Task: estimate the r²SCAN+rVV10 result for PtPd2Ni9 [P4/mmm, #123].
Answer: electronic DOS in a window of about ±0.4 eV centered on the Fermi energy 1.161 states/eV per atom, spin polarization near EF -74.93 % and max. atomic spin moment ms 0.882 μB

Q: What does PBEsol give for Pb at the Ti position (Pb_Ti) in TiAl3N4 [I4/mmm, #139] (12.5% Pb)?
A: The electronic DOS in a window of about ±0.4 eV centered on the Fermi energy is 0.293 states/eV per atom.

Task: estimate the PBEsol result for neutral interstitial O (O_i) in barium cobaltate (BaCoO3) [R-3m, #166] (30-atom cell).
Answer: electronic DOS in a window of about ±0.4 eV centered on the Fermi energy 0.554 states/eV per atom, spin polarization near EF -61.76 %, net spin magnetic moment per cell 6 μB and max. atomic spin moment ms 0.783 μB

Task: estimate the HSE12s result for YPd6Sb4 [P-6m2, #187].
Answer: electronic DOS in a window of about ±0.4 eV centered on the Fermi energy 0.337 states/eV per atom

Q: What does BEEF-vdW give for Cu2NiZnTe4 [I-42m, #121]?
A: The electronic DOS in a window of about ±0.4 eV centered on the Fermi energy is 0.709 states/eV per atom.

Task: estimate the r2SCAN result for a neutral H interstitial in LaIrGe [P63/mmc] (24-atom cell).
Answer: electronic DOS in a window of about ±0.4 eV centered on the Fermi energy 0.724 states/eV per atom

Task: estimate the r2SCAN result for Ta3In [Pm-3n, #223].
Answer: electronic DOS in a window of about ±0.4 eV centered on the Fermi energy 1.169 states/eV per atom

Task: estimate the MS-B86bl result for As at the Sb position (As_Sb) in Au5AgSb [P4/mmm, #123] (1 in 4).
Answer: electronic DOS in a window of about ±0.4 eV centered on the Fermi energy 0.372 states/eV per atom

Q: What does HISS give for PdPtSi2 [Pmn2_1, #31]?
A: The electronic DOS in a window of about ±0.4 eV centered on the Fermi energy is 0.189 states/eV per atom and the ΔE_mix vs. Pnma PtSi and Pnma PdSi is -9.819 meV per atom.

Task: estimate the r2SCAN result for Pt4NiCu11 [Fmmm, #69].
Answer: electronic DOS in a window of about ±0.4 eV centered on the Fermi energy 0.608 states/eV per atom

Q: What does r2SCAN give for a neutral As vacancy (site 2 of 2) in Sn4As3S [Cmmm] (32-atom cell)?
A: The electronic DOS in a window of about ±0.4 eV centered on the Fermi energy is 0.364 states/eV per atom.

Task: estimate the r2SCAN result for Cu substituting for Au in Ca2AuAg [Fm-3m] (1 in 8).
Answer: electronic DOS in a window of about ±0.4 eV centered on the Fermi energy 0.608 states/eV per atom

Q: What does HISS give for Hf5ZrAlAs2 [Amm2, #38]?
A: The electronic DOS in a window of about ±0.4 eV centered on the Fermi energy is 0.240 states/eV per atom and the ΔE_mix vs. P-62m Zr6AlAs2 and P-62m Hf6AlAs2 is 14.40 meV per atom.

Task: estimate the mBEEF result for Cr4CP3 [C2].
Answer: electronic DOS in a window of about ±0.4 eV centered on the Fermi energy 0.625 states/eV per atom

Q: What does r2SCAN give for Nb4MnFe3 [Im-3m, #229]?
A: The electronic DOS in a window of about ±0.4 eV centered on the Fermi energy is 0.773 states/eV per atom, the spin polarization near EF is 30.54 %, the max. atomic spin moment ms is 1.838 μB and the ΔE_mix vs. Pm-3m NbMn and Pm-3m NbFe is 10.03 meV per atom.

Task: estimate the LDA result for Y3Ag3Si2Ge [P-62m, #189].
Answer: electronic DOS in a window of about ±0.4 eV centered on the Fermi energy 0.209 states/eV per atom

Task: estimate the PBEsol result for Br at the Fe position (Br_Fe) (site 2 of 2) in hexagonal BaFeO3 (1 in 6).
Answer: electronic DOS in a window of about ±0.4 eV centered on the Fermi energy 0.271 states/eV per atom, spin polarization near EF -59.23 %, net spin magnetic moment per cell 16.06 μB and max. atomic spin moment ms 3.346 μB

Task: estimate the HSE03 result for MgAgSe2O6 [C2/m, #12].
Answer: electronic DOS in a window of about ±0.4 eV centered on the Fermi energy 0.189 states/eV per atom

Task: estimate the AM05 result for Lu at the Sc position (Lu_Sc) in K2ScRuO6 [Fm-3m, #225] (1 in 4).
Answer: electronic DOS in a window of about ±0.4 eV centered on the Fermi energy 0.403 states/eV per atom

Task: estimate the HSEsol result for B at the C position (B_C) (next to 3 C) in GeSiC3 [Imm2, #44] (1 in 30).
Answer: electronic DOS in a window of about ±0.4 eV centered on the Fermi energy 0.066 states/eV per atom

Task: estimate the optB86b-vdW result for Pd7Cu2 [C2/m, #12].
Answer: electronic DOS in a window of about ±0.4 eV centered on the Fermi energy 1.301 states/eV per atom

Task: estimate the r2SCAN result for neutral antisite Ge on the Ga sublattice (Ge_Ga) in Mn4GaGe3 [R3, #146] (32-atom cell).
Answer: electronic DOS in a window of about ±0.4 eV centered on the Fermi energy 0.424 states/eV per atom, spin polarization near EF -38.77 %, net spin magnetic moment per cell 36.69 μB and max. atomic spin moment ms 2.602 μB

Q: What does r2SCAN give for Zr3N2 [Immm, #71]?
A: The electronic DOS in a window of about ±0.4 eV centered on the Fermi energy is 0.423 states/eV per atom.

Q: What does r²SCAN+SOC give for Bi at the Si position (Bi_Si) (site 3 of 3) in Ca2PtPd3Si4 [C222, #21] (1 in 12)?
A: The electronic DOS in a window of about ±0.4 eV centered on the Fermi energy is 0.398 states/eV per atom.